Computed values

* a-InGaZnO4 (cooling rate 270 K/ps), Zn atom (bonded to 4 O; to 3 O without the defect; 3.04 Å from the defect) at an O vacancy holding one H (charge -1; as H on metal; the missing O was bonded to 1 In, 1 Ga and 1 Zn; nearest metals Zn at 1.6 Å, In at 2.0 Å, Ga at 2.5 Å, Zn at 3.1 Å and Zn at 3.5 Å): LAK on r²SCAN geometries (remark: such values missed their lab check; a learned potential made the glass; it may ionize in a larger cell; metals trap two of the electrons, and in HSE06 such forms are almost never as stable as charge +1; includes a lasting rearrangement of the glass) quadrupole coupling C_Q of ⁶⁷Zn 15.6 MHz